Computed values

We ran r²SCAN with HSE06 band edges on ScRe2 on 6H-SiC(000-1) (remark: this method failed its lab check) and found that its electron barrier is 0.75 eV and its hole barrier is 2.16 eV.